Simulation summary

GFN1-xTB (tight binding) run on GeSi3 (P2/m), -1.5% biaxial strain in the (010) plane, other dimensions held finished: frequency of the lowest Γ-point optical mode (negative values denote imaginary frequencies) = 62.04 cm-1
GGA-PBEsol run on CaMg2Cu2 (I4/mmm) finished: frequency of the lowest Γ-point optical mode (negative values denote imaginary frequencies) = 113.6 cm-1
GGA-PBEsol run on MoNb6In (Pm-3) finished: frequency of the lowest Γ-point optical mode (negative values denote imaginary frequencies) = 109.9 cm-1, EPC constant λ = 0.469, mean free path l_e of conduction electrons at 300 K = 3.356 nm
DFT-LDA run on 4H-Ag (P63/mmc), +2% biaxial strain parallel to (0001) finished: frequency of the lowest Γ-point optical mode (negative values denote imaginary frequencies) = 59.94 cm-1